DFT results

compound & functional & remark & Co–V pair migration energy (Rh sites) [eV] \\
\hline
Co diffusion in bulk Rh & RPBE & the same calculation in r2SCAN missed its lab check & 1.52 \\